{"formula": "Re4S5Se3", "sg": "Pm", "case": "-4.5% biaxial strain in the (001) plane", "xc": "PBE+D3(BJ)", "unit cell dimension a [angstrom]": 5.491, "unit-cell edge length b [angstrom]": 2.915, "c-axis length [angstrom]": 12.93, "volumetric mass density [g/cm^3]": 9.163, "mean nearest-neighbour distance [angstrom]": 2.411, "minimum first-shell coordination distance d_min of Re [angstrom]": 2.363}
{"formula": "InAlO3", "sg": "Pm-3m", "xc": "PBEsol", "enthalpy of formation [eV per atom]": -1.9}
{"formula": "Lu2MnGeTe5", "sg": "P3m1", "xc": "rev-vdW-DF2", "enthalpy of formation [eV per atom]": -0.7}
{"formula": "Ta4VN5", "sg": "I4/m", "xc": "PBEsol", "volumetric mass density [g/cm^3]": 13.76, "mean nearest-neighbour distance [angstrom]": 2.123, "unit cell dimension a [angstrom]": 6.872, "c-axis length [angstrom]": 4.317, "average distance from the Ta site to its 6 nearest neighbors [angstrom]": 2.189}
{"formula": "ScBi2AlO6", "sg": "R3", "xc": "PBEsol", "incompressibility [GPa]": 152}
{"formula": "ScInSe2Te", "case": "ultrathin sheet", "xc": "HSE06+D3(BJ)", "calculated smallest valence-to-conduction band gap at the same k-point [eV]": 1.669}
{"formula": "2H-tungsten ditelluride", "xc": "LDA", "frequency of the lowest Γ-point optical mode (negative values denote imaginary frequencies) [cm-1]": 26.23}
{"formula": "alpha-manganese telluride", "sg": "P6_3/mmc", "case": "-3% equibiaxial strain in (0001), other strain components zero", "xc": "PBEsol", "magnetization M [μB/atom]": 0.0}
{"formula": "K2CoNiF6", "sg": "P4/mmm", "xc": "MACE-MPA-0 (machine-learned potential)", "C44 [GPa]": 33.00, "Poisson's ratio (Hill)": 0.266, "longitudinal wave velocity of the polycrystalline aggregate [km/s]": 5.358, "isotropic aggregate VS [km/s]": 3.026, "θD^el [K]": 416.9}
{"formula": "NbVO4", "sg": "Pmn2_1", "case": "under uniaxial strain of +2.25% in the [010] direction", "xc": "PET-OMat-S (machine-learned potential)", "V/N [Å³ per atom]": 12}
{"formula": "ordered Hf0.5Ti0.5O2", "sg": "I-4m2", "case": "under uniaxial strain of -1% in the [001] direction", "xc": "GW (G0W0@PBE)", "calculated smallest valence-to-conduction band gap at the same k-point [eV]": 4.258}
{"formula": "TaAl", "sg": "P-6m2", "xc": "LDA", "V/N [Å³ per atom]": 16}
{"formula": "CaZnGe2O6", "sg": "P4/mmm", "xc": "PBE", "enthalpy of formation [eV per atom]": -1.5}
{"formula": "Ce2ZrO6", "sg": "Immm", "case": "+1% biaxial strain parallel to (100)", "xc": "PBE", "unit cell dimension a [angstrom]": 3.763, "unit-cell edge length b [angstrom]": 5.404, "c-axis length [angstrom]": 11.42, "volumetric mass density [g/cm^3]": 6.687, "mean nearest-neighbour distance [angstrom]": 2.274, "minimum first-shell coordination distance d_min of Ce [angstrom]": 2.341}
{"formula": "Hf4S5Se2Te", "sg": "Cm", "xc": "rSCAN", "remark": "doubtful: it includes the strain energy of another functional's geometry", "enthalpy of formation [eV per atom]": -1.6}
{"formula": "LuFe6Ge3Si3", "sg": "P-6m2", "case": "spin polarization neglected", "xc": "PBEsol", "remark": "doubtful", "density of states within about 0.4 eV of the Fermi energy [states/eV per atom]": 1.264}
{"formula": "ScZnInC2", "sg": "P-4m2", "xc": "HSE06", "calculated smallest valence-to-conduction band gap at the same k-point [eV]": 1.285}
{"formula": "ordered CsCl0.75Br0.25", "sg": "Pmmm", "xc": "GW (G0W0@PBE)", "calculated E_gap [eV]": 7.2}
{"formula": "orthorhombic barium titanate", "xc": "GW (G0W0@PBE)", "calculated smallest valence-to-conduction band gap at the same k-point [eV]": 4.036, "measured": "BaTiO3 (tetragonal, P4mm): smallest direct gap 3.13 eV (single crystal, 298 K, from k^2 extrapolation, optical absorption edge)"}
{"formula": "SnSe", "case": "sheet", "xc": "PBEsol", "ionization potential [eV]": 4.2}
{"formula": "Ba2HfRuO6", "sg": "Fm-3m", "xc": "MACE-MPA-0 (machine-learned potential)", "G_Hill [GPa]": 84.91, "Hill Young's modulus EH [GPa]": 217.8, "C11 [GPa]": 290.3, "C12 [GPa]": 105.0, "C44 [GPa]": 80.11, "Poisson's ratio (Hill)": 0.282}
{"formula": "Zr2Ti2NbN5", "sg": "Immm", "case": "+3% biaxial strain in the (100) plane", "xc": "r²SCAN", "density of states within about 0.2 eV of the Fermi energy [states/eV per atom]": 0.386, "total energy per atom referenced to zero strain [meV/atom]": 30.65, "average in-plane stress (tensile positive) [GPa]": 15.05}
{"formula": "cubic gallium nitride", "xc": "PBEsol", "volumetric mass density [g/cm^3]": 6.118, "mean nearest-neighbour distance [angstrom]": 1.947, "unit cell dimension a [angstrom]": 4.496, "average distance from the Ga site to its 4 nearest neighbors [angstrom]": 1.947, "measured": "density 6.095 g/cm³ (zincblende), a = 4.5 Å (zincblende, 298 K)"}
{"formula": "TiTa", "sg": "Pmm2", "xc": "PBE", "density of states within about 0.2 eV of the Fermi energy [states/eV per atom]": 1.274}